Crystal, Case, Theory, Remark, Transition level above valence band of amorphous Al2O3 (+2/0) [eV]
O vacancy in the vicinity of the a-SiO2/a-Al2O3 interface, 0.5 Å into the a-SiO2 from interface 1, HSE06, one site in one model; a lower state of another sort isn't counted; this method missed its lab check, 2.06